Simulation summary

formula & space group & theory & modulus of elasticity in shear [GPa] & modulus of elasticity [GPa] & Poisson's ratio σ & crystallographic density Dx [g/cm³] & inverse volume compressibility [GPa] & universal anisotropy index A^U \\
\hline
MgCo2SbO6 & R3, rhombohedral & r²SCAN+U & 85.0 & 220 & 0.29 & 5.79 & 175 & 0.23 \\
La2Cu2O5 & P42/m, tetragonal & DFT-r2SCAN & 53.3 & 142 & 0.33 & 6.59 & 139 & 1.4 \\